Computed values

We ran DFT-LDA on BiAu4In4Sb3 (space group P-43m) and found that its lowest ω_opt(Γ) (< 0 if imaginary) is 36.15 cm-1. We ran GGA-PBEsol on Mg4Zn3O7 (space group I4/mmm) and found that its lowest ω_opt(Γ) (< 0 if imaginary) is 91.65 cm-1, its κ_l,avg (300 K) is 11.09 W/mK, its lattice thermal conductivity perpendicular to the c axis at 300 K is 12.65 W/mK and its direction-averaged lattice contribution to the thermal conductivity at 300 K with every element isotopically pure is 11.30 W/mK.